- methylated a-SiO₂ (SiOCH model) with 2.8 Si-CH₃ and 1.4 OH per nm², reaction Ru(tmm)(CO)3 → Ru(tmm)(CO)2* + CO (Ru(tmm)(CO)3 = tricarbonyl(trimethylenemethane)ruthenium), 1.45 nm² cell, gas at 10 Pa: transition-state theory on rev-vdW-DF2//r2SCAN+rVV10 (remark: this method missed its lab check on sticking probabilities; one patch of a glass that a learned potential made; the slab may have a lower form; with estimated vibrations) log10 of net reaction events per site per second at 150 °C, disregarding competing reactions -15.7, log10 of net reaction events per site per second at 250 °C, disregarding competing reactions -12.8, log10 of net reaction events per site per second at 350 °C, disregarding competing reactions -10.9, log10 of net reaction events per site per second at 450 °C, disregarding competing reactions -9.4
- amorphous Si3N4 with 4.3 NH2 and 4.3 NH per nm², reaction N-H* + MoO2Cl2 → N-MoO2Cl* + HCl at a full inhibitor layer of acetylacetone (enol) (bound by Hacac + NH2* → C5H7O2* + NH3; 3.4 per nm²), 1.16 nm² cell, gas at 10 Pa: transition-state theory on HSE06-D3(BJ)//r2SCAN+rVV10 (remark: not checked against measurements; from a constrained structure, not a true saddle; its edge-sharing tetrahedra may be unusually reactive; one patch of a glass that a learned potential made; the final products' energy is unknown; the slab has a lower form; with estimated vibrations) log10 of net reaction events per site per second at 250 °C, disregarding competing reactions -29.3, log10 of net reaction events per site per second at 400 °C, disregarding competing reactions -22.8, log10 of net reaction events per site per second at 550 °C, disregarding competing reactions -18.7